DFT results

Within optB88-vdW//rev-vdW-DF2, Ru–hfac bond cleavage on Ru(0001) (Ru(hfac)(CO)* → Ru(CO)* + hfac*) (hfac: hexafluoroacetylacetonate) (remark: the same calculation in rev-vdW-DF2 missed its lab check; the saddle has no imaginary mode on a rigid slab) is found to have a forward activation barrier from the adsorbed reactant of 0.67 eV.